{"formula": "Cu2HgSnS2Te2", "sg": "C2", "xc": "DFT-PBEsol", "V/N [A^3/atom]": 25}